[r²SCAN] Pb2Pt2Te (space group P63mc): calculated density = 12.74 g cm⁻³, cohesive energy = 4.09 eV atom⁻¹, electronic density of states at the Fermi level N(E_F) = 0.463 per eV per atom
[r²SCAN] Ag7CuP8N16 (space group P-4), (101) surface: surface energy γ = 1.60 J m-2
[r²SCAN] (012) Al2Ni3Si3 surface (space group Pmmn), no spin: surface energy γ = 1.57 J m-2
[r²SCAN] Co2Ga3Ni2 (space group R3): largest atom-resolved magnetic moment = 2.02 μB, spontaneous magnetization = 0.42 T, absolute DOS spin polarization at E_F = 11 %, energy change from FM to the most stable non-FM ordering = 41 meV per magnetic atom
[derived from HSE06, and from the study of self-trapping (r²SCAN, with the carrier's self-interaction removed), with any spin-orbit correction] NaGaO2 (space group Pna21): calculated energy gap, corrected for any spin-orbit coupling, minus the depth of the self-trapped hole (STH) state measured from the VBM = 2.81 eV
[r²SCAN] ThSiSe (space group P21/m): E_form = -1.35 eV atom⁻¹
[r²SCAN] Ni6PbPt24Tl (space group P4/mmm): calculated density = 18.76 g cm⁻³, decomposition energy ΔE_d (compound minus competing phases) = 46 meV/atom, cohesive energy = 5.35 eV atom⁻¹, electronic density of states at the Fermi level N(E_F) = 0.94 per eV per atom
[r²SCAN] Zr5AgHg2 (space group I4/mcm), neutral Hg vacancy, Hg-rich: formation enthalpy = 2.60 eV
[r²SCANh] Ag8Ga6HgMg16PbS32 (space group P-42m): E_form = -1.10 eV atom⁻¹
[r²SCAN] O2Sn (space group P321): E_form = -1.81 eV atom⁻¹ [lab value: O2Sn (P42/mnm): formation enthalpy -577.6 kJ/mol, or -1.995 eV/atom (298 K)]
[r²SCAN] (102) Co2FeMn surface (space group P4/mmm): surface energy γ = 2.53 J m-2
[r²SCAN+rVV10] Ir2Pb3S3 (space group R-3): E_form = -0.35 eV atom⁻¹
[the study of doping limits (r²SCAN, against HSE06's band edges)] Ag4Ge2HgS7 (space group Cc): n-type doping limit below the conduction band minimum = 0.52 eV, E_F − E_V at the p-type doping limit = 0.48 eV, max(n-type doping limit below CBM, p-type doping limit above VBM) = 0.52 eV
[r²SCAN] (10-10) CuMgSm surface (space group P-62m): WF = 3.03 eV
[r²SCAN] HfGa2Al (space group I4/mmm): magnetic moment per atom = 0.00 μB/atom
[r²SCAN] O4PdZr (space group P2/c): calculated density = 6.26 g cm⁻³, decomposition energy ΔE_d (compound minus competing phases) = 100 meV/atom, cohesive energy = 5.52 eV atom⁻¹
[r²SCAN+rVV10] (112) Cs2Se4Zn3 surface (space group Ibam): surface energy γ = 0.43 J m-2
[r²SCAN] La2N3Ti (space group C2/c): E_form = -1.65 eV atom⁻¹
[r²SCAN] Y27Ge53 (space group C2): E_form = -0.65 eV atom⁻¹
[r²SCAN+rVV10] Br6Mg2Ru (space group R-3): E_form = -1.22 eV atom⁻¹
[HSE] NaScSnO4 (space group P21/c): calculated electronic band gap = 4.61 eV
[r²SCAN] La2Zn17 (space group R-3m): calculated density = 7.46 g cm⁻³, decomposition energy ΔE_d (compound minus competing phases) = -2 meV/atom, cohesive energy = 2.03 eV atom⁻¹, electronic density of states at the Fermi level N(E_F) = 0.21 per eV per atom
[r²SCAN] (210) Al2MgN4Si surface (space group Pmn21): surface energy γ = 2.34 J m-2
[r²SCAN+rVV10] (113) BiThZr surface (space group P4/nmm): surface energy γ = 1.45 J m-2